Computed values

Crystal & Symmetry & Functional & Remark & Highest Γ-point phonon frequency [cm^-1] \\
\hline
hexagonal ScInO₂ & P6₃/mmc, No. 194 & MACE-MPA-0 (machine-learned potential) & without LO-TO splitting & 472 \\
Pd4AgGaP & P4/mmm & HSE & without LO-TO splitting & 321 \\
orthorhombic KCuS & Pnma, No. 62 & HSE & without LO-TO splitting & 412 \\
tetragonal FeBi₂ & I4/mcm, No. 140 & HISS & doubtful; without LO-TO splitting & 135 \\
tetragonal B₂NAs & P4̄m2, No. 115 & r²SCAN & without LO-TO splitting & 863 \\
orthorhombic AlB₂N₃ & Imm2, No. 44 & GGA-PBEsol & without LO-TO splitting & 942 \\
tetragonal Ti₂Au₂CuZnAl₂ & P4̄m2, No. 115 & PET-MAD-S 1.6 (machine-learned potential) & without LO-TO splitting & 295 \\
tetragonal CrRh₄ & I4/m, No. 87 & PET-OMat-S (machine-learned potential) & without LO-TO splitting & 218 \\
orthorhombic W₂IrPt & Pmmm, No. 47 & GGA-PBEsol & without LO-TO splitting & 202 \\
trigonal Hf₂Ti₂As & P3̄m1, No. 164 & HSEsol & without LO-TO splitting & 278 \\
trigonal ordered Ga₀.₈₇₅Al₀.₁₂₅S & P3m1, No. 156 & PET-MAD-S 1.6+D3(BJ) (machine-learned potential) & without LO-TO splitting & 446 \\
tetragonal LiBSe₂ & I4̄2d, No. 122 & r²SCAN & without LO-TO splitting & 606 \\